Simulation summary

compound & symmetry & case & method & remark & result \\
\hline
gaseous WCp(CO) & - & name: carbonyl(cyclopentadienyl)tungsten & ωB97M-V//ωB97X-D3(BJ) & a ground state's spin is unsure; spin-contaminated; the ion may have a lower form & tungsten 5d content of the orbital containing the added electron in the relaxed negative ion 75 %; tungsten 6s content of the orbital containing the added electron in the relaxed negative ion 16 %; carbon 2p content of the orbital containing the added electron in the relaxed negative ion 7 %; root-mean-square orbital radius r$_{rms}$ of the excess electron (relaxed anion) 1.6 Å \\
H–Si(100)(2×1) with one Si–H bond per dimer atom & - & band of the antisymmetric C-H stretch of CH2 bonded to C and N (one mode per cell) at the reacting site after the step Si-H* + Hf(NEtMe)4 → Si-Hf(NEtMe)3* + HNEtMe, A$_{cell}$ = 1.2 nm² & r2SCAN+rVV10 & not checked against measurements; this method's intensities are noisy on Si and Ge, and weak ones by twofold or more; the product may have lower forms & infrared intensity per cell for polarization perpendicular to the surface 4.7 km/mol \\
zircon-type HfSiO$_4$ & - & Si vacancy, spin-3/2 center with charge +1, near-Cs symmetry & HSE06 & this charge is never the stable one; a lower, rearranged state exists; the state is in doubt; the ground state is unsure & total spin-up minus spin-down population of the Hf atoms -0.03 electrons; total spin-up minus spin-down population of the O atoms 3.04 electrons; total spin-up minus spin-down population of the Si atoms -0.01 electrons \\
α-SiO$_2$(0001) (quartz) bearing 9.7 geminal Si-OH groups per nm² & - & ordered monolayer of the silanetriol C11H26O3Si (O-H* + R-Si(OH)3 → O-Si(OH)2R* + H2O, R = undecyl) & r2SCAN+rVV10 on rev-vdW-DF2 geometries & this kind of calculation missed its lab check; the silanes aren't cross-linked; at one density or more, includes a rearrangement of the surface & packing density with the lower energy per molecule (3.25 vs. 4.87) 4.87 molecules/nm² \\
Cl at the Σ5 symmetric tilt grain boundary on the (310) plane with [001] tilt axis in fcc Rh & - & replacing rhodium 0.4 Å from the grain-boundary plane, one solute atom for every 0.91 nm² & r2SCAN & this method missed its lab check & energy change on moving the solute from a substitutional site in bulk Rh to the segregation site -1.62 eV \\
monoclinic HfO$_2$ & P2$_1$/c & baddeleyite phase, a < b < c, β = 100°, uniaxial compression along [001], all other stress components relaxed & RPBE & - & compressive load per unit instantaneous area at 0.8% axial shortening 1.82 GPa; compressive load per unit instantaneous area at 2% axial shortening 4.25 GPa; compressive load per unit instantaneous area at 4% axial shortening 8.01 GPa; compressive load per unit instantaneous area at 6% axial shortening 11.6 GPa; compressive load per unit instantaneous area at 8% axial shortening 15.2 GPa; compressive load per unit instantaneous area at 10% axial shortening 18.5 GPa \\
Hf$_{0.5}$Zr$_{0.5}$O$_2$ (polar orthorhombic Pca2₁) doped with Ca on 3.12% of the cation sublattice and charge-balanced by vacancies on 1.56% of O sites & - & coherent with the (111) plane of the polar phase at -2% biaxial strain, in its own most stable orientation, one SQS supercell (Zr$_{16}$Hf$_{15}$CaO$_{63}$) & r2SCAN+rVV10 & - & effective coordination of Ca atoms 6.0; d$_{mean}$(Ca), bond length 2.282 Å; effective coordination of Hf atoms 6.7; d$_{mean}$(Hf), bond length 2.115 Å; effective coordination of Zr atoms 6.7; d$_{mean}$(Zr), bond length 2.130 Å \\
SiGe (F-43m) with Bi on 3.12% of the Ge sites (7.3×10²⁰ cm⁻³) & - & ordered alloy, periodic array of neutral dopants, at the undoped r2SCAN lattice, no spin-orbit coupling & LAK on r2SCAN geometries & the same calculation in HSE06 missed its lab check & Fermi energy referenced to the VBM 1.248 eV \\
lone titanium atom on a free-standing one-layer 1H-NbS$_2$ membrane with one vacant S column (two S atoms missing) & - & where the atom settles on the sheet & rev-vdW-DF2 & the same calculation in r2SCAN+rVV10 missed its lab check & magnitude of z relative to the sheet midplane 2.05 Å \\
amorphous In-Ga-O with In:Ga = 1:5 & - & Ga atom (bonded to 4 O; to 5 O without the defect; 3.82 Å from the defect) at interstitial H (charge +1; as a hydroxyl; nearest metals Ga at 2.3 Å, Ga at 2.4 Å, Ga at 2.5 Å, Ga at 2.8 Å and Ga at 3.4 Å) & r2SCAN & such values missed their lab check; a learned potential made the glass; includes a lasting rearrangement of the glass; the sign means little, as η is near 1 & ⁷¹Ga quadrupolar coupling constant C_Q 23.4 MHz; EFG tensor asymmetry 0.99 \\
amorphous InGaZnO$_4$ & - & O atom (bonded to 3 Ga and 1 Zn at 1.86 to 2.17 Å), non-defective cell, melt-quench realization 7 & LAK on r2SCAN geometries & such values missed their lab check; a learned potential made the glass; the sign means little, as η is near 1 & C_Q(¹⁷O) 3.79 MHz \\
CO on Ni(111) & - & lateral cell area: 0.85 nm² & RPBE//rev-vdW-DF2 & not checked against measurements & E$_{ads}$ per adsorbate at 1.2 nm⁻² (average, negative = bound) -1.48 eV; E$_{ads}$ per adsorbate at 4.7 nm⁻² (average, negative = bound) -1.45 eV; E$_{ads}$ per adsorbate at 7.1 nm⁻² (average, negative = bound) -1.41 eV; E$_{ads}$ per adsorbate at 9.4 nm⁻² (average, negative = bound) -1.36 eV; E$_{ads}$ per adsorbate at 11.8 nm⁻² (average, negative = bound) -1.11 eV; E$_{ads}$ per adsorbate at 14.2 nm⁻² (average, negative = bound) -0.85 eV \\
Rh(CH$_3$CH(CH$_2$)CH$_3$)(CO)$_2$(ad) → Rh(CO)$_2$(ad) + CH$_3$CH(CH$_2$)CH$_3$(ad) on RhAl(110) (Al/Rh termination) & - & - & harmonic transition-state theory on r2SCAN+rVV10//rev-vdW-DF2 & the same calculation in rev-vdW-DF2 missed its lab check on barriers & 200 °C forward rate constant, log10(k/s⁻¹) 8.4; 300 °C forward rate constant, log10(k/s⁻¹) 9.2; 400 °C forward rate constant, log10(k/s⁻¹) 9.8; log10(k$_{rev}$/s⁻¹) at 300 °C, per site at unit coverages 5.9 \\
t-Hf$_{0.5}$Zr$_{0.5}$O$_2$:Mg (P42/nmc) with 3.12% Mg on the cation sublattice and 1.56% charge-compensating V_O on the O sublattice & - & coherent with the (111) plane of the polar phase at +1% biaxial strain, in its own most stable orientation, one SQS supercell (Zr$_{16}$Hf$_{15}$MgO$_{63}$) & r2SCAN & the same calculation in r2SCAN+rVV10 missed its lab check; the tetragonal cell is distorted, and is tetragonal only on average & relative energy (polar Pca2_1 film = 0) 31.6 meV per formula unit \\
4-layer stack of InSe in AbbA CaaC AccA CaaC stacking & - & stacking listed bottom to top, anions in uppercase & rev-vdW-DF2 with spin-orbit coupling & not checked against measurements & theoretical bandgap 0.61 eV \\
Si$_{28}$B$_{24}$N$_{54}$C$_8$H$_{10}$ model of amorphous SiBCN with 8 at.% hydrogen & - & reaction B-N + HF → B-F + H-N of one molecule with one B-N bond, cleaving one typical 1.51 Å bond, attacked B center with 2 N and 1 C ligands, leaving N linked to 1 B and 2 Si, angles to the bond at the leaving atom 124° and 140° & r2SCAN+rVV10 & the glass is a bond-switching model; this glass's gap and easiest reactions may be those of defects; the attacked bond doesn't fully break & zero-point energy (ZPE) contribution to the transition state energy, referenced to the isolated molecule and the empty glass -0.03 eV; zero-point energy correction to the reaction energy (relative to the free gas and the empty glass) 0.12 eV \\
amorphous silicon oxycarbide with 9% C and no H (modelled as Si42C10O64) & - & reaction Si-C + H2O → Si-OH + H-C of one molecule with one Si-C bond, at one 1.87 Å bond picked as typical, with the attacked Si bonded to 2 O and 2 C, and the leaving C to 4 Si at angles of 101°, 105° and 127° to the bond, with the molecule beside it, before it reacts & r2SCAN+rVV10 & the glass is a bond-switching model & Si···C separation of the attacked centre and the leaving atom 1.86 Å; distance of the molecule's oxygen atom from the attacked silicon atom 3.30 Å; distance between the O of the molecule and the transferred H 0.97 Å; distance between the leaving-group carbon and the transferring hydrogen 3.88 Å \\
Ta3N5 & Cmcm & interstitial F & r2SCAN & the guest may have taken a host atom's site & Bader charge on F for defect charge state q = +3 -0.82 e; Bader charge on F for defect charge state q = +1 -0.82 e \\
H adatom on the Ru(0001) surface with an initial CN areal density of 3.9 nm⁻² & - & lateral cell area: 1.02 nm² & rev-vdW-DF2 & - & d$_{min}$(H–Ru), adsorbate H to surface Ru 1.84 Å \\
cubic Al & Fm-3m & tensile axis [111], superimposed isotropic tension held at 2 GPa, remaining stresses relaxed, with the hydrostatically expanded crystal as the stress and strain reference & PBEsol & - & true stress at 15% elongation 8.16 GPa \\
the aqueous cleavage of the Hf-N bond of Hf(NH2)3-NHHf(NH2)3 (a cluster model of a nitrogen-rich nitride of Hf) by HF & - & 3 further explicit waters, etchant at 1 mol/L, a path on which the metal first binds the new group & LC-ωPBE-D3(BJ)/SMD//B3LYP-D4 & this method missed its lab check; includes the metal's uptake of water; the metal may hold too few waters; forms with a further bridge, which can be much lower, were left out & complexation free energy at 25 °C (reactant complex minus separated reactants) -391.8 kJ/mol; ΔG of TS1 for Hf-F bond formation at 25 °C with respect to the separate reactants -386.3 kJ/mol; ΔG(INT) relative to isolated reactants (bond unbroken, new metal-bound group other than H₂O, T = 25 °C) -464.1 kJ/mol; Gibbs free energy of TS2 (Hf–N bond cleavage) relative to the separated reactants at 25 °C -411.0 kJ/mol; Gibbs free energy of the product complex relative to the separated reactants at 25 °C -419.3 kJ/mol \\
the gas-phase dissociative electron attachment e⁻ + Se(SiMe3) → Se + SiMe3⁻ & - & - & ωB97M-V//ωB97X-D3(BJ) & not checked against measurements & thermochemical reaction threshold ΔE(0 K) 2.59 eV \\
WC & P-6m2 & free-standing 4.97 nm thick (0001) film, 35 atomic layers, both faces W-terminated & RPBE on rescaled r2SCAN geometries & this method missed its lab check on elements' work functions & work function 4.86 eV \\
•Si≡O3 defect near the SiO$_2$/Si(001) interface & - & 3.1 Å into the amorphous SiO2 from interface 1, total charge 0, reaction: Si• + H2 → Si-H + H & LC-ωPBE + transition-state theory with a kT/h prefactor & one path at one site in one model; the same calculation in HSE06 missed its lab check & decadic logarithm of the forward rate constant in 1/s, corrected for zero-point energy, at 125 °C 7.5; decadic logarithm of the forward rate constant in 1/s, corrected for zero-point energy, at 400 °C 10.0 \\
HfCl4 adsorbed on bare 4H-SiC(11-20) & - & coverage 0.93 per nm², intact & r2SCAN+rVV10 & - & Bader net charge on the adsorbed molecule or its fragments -0.30 e; adsorbate-induced shift of the vacuum level -0.13 eV \\
reaction 3 Rh(CH2CHCH2)3(g) + 4/3 Si3H8(g) → Rh3Si4(s) + 9 CH3CHCH2(g) + 5/6 H2(g) & - & - & CCSD(T) with measured sublimation enthalpies and rev-vdW-DF2's formation energy of the solid & - & reaction enthalpy ΔH at T = 298 K -12.21 eV \\
amorphous Ga-Zn-O with Ga:Zn = 1:1 & - & O atom (bonded to 1 Ga and 2 Zn at 1.85 to 2.04 Å), non-defective cell, melt-quench realization 2 & r2SCAN with semicore states & such values missed their lab check; a learned potential made the glass & C_Q(¹⁷O) 4.25 MHz \\
gaseous CH3F & - & name: fluoromethane & ωB97X-D3(BJ) & - & Hirshfeld atomic charge of C -0.01 e; Hirshfeld atomic charge of each H 0.05 e; Hirshfeld atomic charge of F -0.14 e \\
amorphous multicomponent oxide with In, Ga and Zn cations in a mole ratio of 2:1:1 & - & O atom (bonded to 3 In; 3.49 Å from the defect) at an O vacancy (charge 0; the missing O was bonded to 2 In and 1 Ga; nearest metals In at 1.6 Å, In at 1.8 Å, In at 2.7 Å, Ga at 2.8 Å and Ga at 3.4 Å) & LAK on r2SCAN geometries & such values missed their lab check; a learned potential made the glass & C_Q(¹⁷O) 3.91 MHz \\
addition of H$_2$O to aqueous [GeCl$_3$(OH)] with loss of H⁺ to form [GeCl$_3$(OH)$_2$]⁻ & - & - & ωB97M-V/C-PCM//B3LYP-D4 with no outer waters and a literature proton hydration energy & the same calculation in ωB97M-V/SMD missed its lab check & dissociation constant (pKa, 25 °C) -4.1 \\
aqueous cleavage of the Si-O bond of Si(OH)-O at a corner of the cage Si4O6, whose other corners bear H (a cluster model of SiO2) by water & - & extra explicit H2O: 3, medium: pure water, mechanism: associative & PBE0-D3(BJ)/SMD//B3LYP-D4 & this method missed its lab check & complexation free energy at 25 °C (reactant complex minus separated reactants) 9.6 kJ/mol; ΔG of TS1 for Si-O bond formation at 25 °C with respect to the separate reactants 41.8 kJ/mol; Gibbs energy change from the separated reactants to the first intermediate (adduct) at 25 °C 26.7 kJ/mol; Gibbs free energy of the second intermediate (adduct) relative to the separated reactants at 25 °C 40.8 kJ/mol; Gibbs free energy of TS3 (Si-O bond cleavage and H transfer) relative to the separated reactants at 25 °C 58.3 kJ/mol; Gibbs free energy of the product complex relative to the separated reactants at 25 °C -64.2 kJ/mol \\
w-GaN:B with B at 4.17% of cation sites & - & (0001) film, ε$_{xx}$ = ε$_{yy}$ = 0%, single SQS cell (Ga$_{46}$B$_2$N$_{48}$) & LDA & not checked against measurements & static k value perpendicular to the c-axis at fixed strain 9.79; static k value along c at fixed strain 10.76 \\